PBEsol run on Ge1 N3 O2 Y3 in #42, +0.75% isotropic strain within the (001) plane (remark: doubtful) finished: me* = 0.66 mₑ
PBEsol run on Ge1 O4 Si1 in #65, +2% biaxial strain parallel to (001), zero out-of-plane strain finished: me* = 0.32 mₑ
PBE run on Hg1 S2 Se2 Zn3 in #8 finished: me* = 0.08 mₑ
PBE run on B6 N5 P1 in #157 finished: me* = 0.41 mₑ
LDA run on Cd3 Ge1 In2 O8 in #8, uniaxially strained by -3% along [100], zero transverse strain finished: me* = 0.17 mₑ
LDA run on MgCdZnO3 in P3m1 finished: me* = 0.20 mₑ
r2SCAN run on Al2 La1 Lu1 O6 in #121 finished: me* = 0.69 mₑ
PBE+D3(BJ) run on Br2 O2 Sr1 Zr1 in #99 finished: me* = 0.94 mₑ
PBE run on Be3 Cd1 Hg1 Se5 in #44 finished: me* = 0.14 mₑ
PBEsol run on O4 Si1 Ti1 in #4, at the lattice parameters of SiGeO4 finished: me* = 4.63 mₑ
PBEsol run on Ga5PAs4 in I-4m2 finished: me* = 0.03 mₑ
GLLB-SC run on ZrSn3S8 in R-3m finished: me* = 0.48 mₑ
LDA run on O4 Ti1 Zr1 in #88 finished: me* = 1.86 mₑ
PBEsol run on Br2 H1 Mg1 Rb1 in #47 finished: me* = 0.36 mₑ
PBEsol run on Mg1 O2 Zn1 in #156 finished: me* = 0.24 mₑ
LDA run on Al2 Ga1 N4 Y1 in #8 finished: me* = 0.26 mₑ